Within r2SCAN+rVV10 with HSE06 band edges, the Cu2ZnSiS4 (010)/BaHCl (001) interface is found to have a valence band discontinuity ΔE_v (positive if higher in Cu2ZnSiS4) of 0.717 eV and a conduction band discontinuity ΔE_c (positive if higher in Cu2ZnSiS4) of -1.02 eV.
Within r2SCAN+rVV10, Im-3m Ta(110) on P63mc InN(0001)A, fit 2 is found to have a minimum atom–atom distance between film and substrate of 2.03 Å and a dipole-induced potential shift at the interface of 0.123 eV.
the trigonal La2O3 (0001)/CaZn2P2 (0001) interface was studied in r2SCAN+rVV10 with HSE06 band edges, where its valence band discontinuity ΔE_v (positive if higher in La2O3) equals -3.07 eV and its conduction band discontinuity ΔE_c (positive if higher in La2O3) equals 0.712 eV.
Within r2SCAN+rVV10, rhombohedral GeTe (11-20) on MgGeAs2 (001) is found to have an ideal work of separation of 0.892 J m-2, a minimum atom–atom distance between film and substrate of 2.48 Å and a dipole-induced potential shift at the interface of 0.00397 eV.